Calculated properties

Q: What does harmonic transition-state theory on rev-vdW-DF2 give for breakdown of (CH3)2NNH2* into N(CH3)2* and NH2* on an Rh(111) surface carrying a preadsorbed Cl layer of 6.0 atoms per nm² (periodic surface cell of 1.01 square nanometres) (remark: this method missed its lab check on clean surfaces' barriers; the layer rearranges into a higher form than its reference, and a lower one may exist; may be too fast, as any rise to the separated fragments isn't counted)?
A: The log10 k_fwd (s⁻¹) at 200 °C is 6.9, the log10 k_fwd (s⁻¹) at 300 °C is 8.2 and the log10 k_fwd (s⁻¹) at 400 °C is 9.1.

Task: estimate the harmonic transition-state theory on rev-vdW-DF2 result for the reaction Ru(hfac)2(CO)2* → Ru(hfac)2(CO)* + CO* on Ru(0001) precovered with 0.6 hfac per nm² (1.59 nm² cell, hfac: hexafluoroacetylacetonate) (remark: this method missed its lab check on clean surfaces' barriers; an adsorbed state may be short-lived; may be too fast, as any rise to the separated fragments isn't counted).
Answer: log10 k_fwd (s⁻¹) at 200 °C 10.8, log10 k_fwd (s⁻¹) at 300 °C 11.3 and log10 k_fwd (s⁻¹) at 400 °C 11.7

Task: estimate the harmonic transition-state theory on rev-vdW-DF2 result for scission of surface-bound CH2OH into surface-bound CH2 and OH on Ir(100) (remark: this method missed its lab check on barriers).
Answer: log10 k_fwd (s⁻¹) at 200 °C 6.6, log10 k_fwd (s⁻¹) at 300 °C 7.7, log10 k_fwd (s⁻¹) at 400 °C 8.5 and base-10 logarithm of the per-site reverse rate constant in s⁻¹ at 300 °C and unit coverages 2.0